First-principles data

compound, space group, system, theory, remark, result
NbRu3, "I4/mmm, no. 139", -, r²SCAN+rVV10, -, average volume per atom 14.5 Å³ per atom
Ti2Ni4CdGa, "P4/mmm, no. 123", -, PET-OMat-S (machine-learned potential), -, Hill shear modulus 36.60 GPa; isotropic Young's modulus in the Voigt–Reuss–Hill (VRH) scheme 101.1 GPa; C11 198.5 GPa; C12 106.4 GPa; C13 129.2 GPa; C33 156.4 GPa
HgIrF6, "R-3, no. 148", -, DFT-PBEsol, -, net magnetization 0.12 μB/atom
AlSr2NbO6, P4/mmm, P4/mmm order with 33% unlike pairs, DFT (r2SCAN), -, cell parameter a 3.932 Å; unit-cell parameter c 7.792 Å; volumetric mass density 5.392 g/cm^3; ⟨d_NN⟩ 2.084 Å
Hf4Pt4TlInSb2, I-4, -, DFT (r2SCAN), -, average volume per atom 21.4 Å³ per atom
Hg4PbTe5, "R-3m, no. 166", -, r²SCAN+SOC, doubtful: it includes the strain energy of another functional's geometry, heat of formation -0.13 eV atom⁻¹
TaWIr3Co3, "Amm2, no. 38", -, hybrid DFT (HSE06), -, average volume per atom 13.6 Å³ per atom
YRu2GeP, "I4mm, no. 107", -, PBEsol+DMFT, -, calculated energy band gap 0.00 eV